Computed values

## BeAs₂ in C2/c, No. 15, substitutional Pb on the As site (site 2 of 5), 1 in 16
hybrid DFT (HSE06) results
remark: doubtful: it includes the strain energy of another functional's geometry
ΔE_sub: 1.80 eV

## RbBS₃ in P2₁/c, No. 14, substitutional Cs on the Rb site, 1 in 8
DFT-PBEsol results
remark: doubtful: the cell isn't fully relaxed
ΔE_sub: -0.14 eV

## FeSi₂ in Cmce, No. 64, substitutional W on the Fe site (site 2 of 2), 1 in 8
DFT (r2SCAN) results
ΔE_sub: 1.89 eV

## Ta₄MoS₃Se₇ in Cm, No. 8, substitutional Cl on the S site (site 1 of 3), 1 in 9
SevenNet-l3i5 (machine-learned potential) results
remark: doubtful: it includes the strain energy of another functional's geometry
ΔE_sub: -0.29 eV

## LiIrSn4 in Fmmm, Au substituting for Li, 1 in 4
hybrid DFT (HSE06) results
remark: doubtful: it includes the strain energy of another functional's geometry
ΔE_sub: 1.30 eV

## Mg₂SnSiAs₄ in I4̄, No. 82, substitutional In on the Mg site (site 2 of 2), 1 in 10
r2SCAN+D3(BJ)-ATM results
ΔE_sub: 1.72 eV

## stishovite (SiO2) in P42/mnm, Pt substituting for Si, 1 in 16
DFT (r2SCAN) results
ΔE_sub: 7.86 eV

## Mo₅RuAgAl in Pmm2, No. 25, substitutional Sn on the Al site, 1 in 4
DFT (r2SCAN) results
ΔE_sub: 1.30 eV

## CaTi₃Bi₄ in Fmmm, No. 69, substitutional Ta on the Ti site (site 2 of 2), 1 in 12
DFT-PBEsol results
ΔE_sub: 0.96 eV

## TiV₂ in Fd3̄m, No. 227, substitutional Ta on the Ti site, 1 in 8
DFT-PBEsol results
ΔE_sub: -0.58 eV

## TaNbMoP₃ in P3m1, No. 156, substitutional N on the P site (next to 3 Nb and 3 Ta), 1 in 12
MS1 results
ΔE_sub: 1.31 eV

## Ca₅Cu₂Cd in Fmmm, No. 69, substitutional Na on the Ca site (9-fold site), 1 in 20
hybrid DFT (HSE06) results
remark: doubtful: it includes the strain energy of another functional's geometry
ΔE_sub: 0.57 eV